Simulation summary

the reaction 3 MoO2I2(g) + 4 CO(g) → Mo(s) + 2 MoOI3(g) + 4 CO2(g) by RPBE//rev-vdW-DF2 (remark: this method missed its lab check, putting depositions too far uphill) => ΔE_elec of reaction -2.25 eV, ΔrG at 200 °C, pi = 1 bar for every gas -1.05 eV, ΔrG at 300 °C, pi = 1 bar for every gas -0.86 eV, ΔrG at 400 °C, pi = 1 bar for every gas -0.68 eV
reaction Ru(acac)3(g) + 2 AlH3(N(CH3)3)(g) → Ru(s) + 2 AlH2(acac)(g) + Hacac(g) + 2 N(CH3)3(g) + 1/2 H2(g), Hacac: acetylacetone (enol), acac: acetylacetonate by rev-vdW-DF2 (remark: this method missed its lab check, putting depositions too far uphill) => ΔE_elec of reaction -3.26 eV, ΔrG at 200 °C, pi = 1 bar for every gas -5.26 eV, ΔrG at 300 °C, pi = 1 bar for every gas -5.65 eV, ΔrG at 400 °C, pi = 1 bar for every gas -6.04 eV